compound; system; method; remark; quadrupole interaction constant C_Q of the ⁷¹Ga nucleus [MHz]
underdense amorphous InGaZnO4 of density 5.53 g/cm³; "Ga atom (bonded to 4 O; 3.50 Å from the defect) at an O vacancy holding one H (charge -1; as H on metal; the missing O was bonded to 1 Ga and 2 Zn; nearest metals Zn at 1.8 Å, Zn at 2.5 Å, Ga at 2.7 Å, Zn at 3.4 Å and Ga at 3.8 Å)"; HSE06 on r2SCAN geometries; "such values missed their lab check; a learned potential made the glass; metals trap two of the electrons, and in HSE06 such forms are almost never as stable as charge +1"; -12.9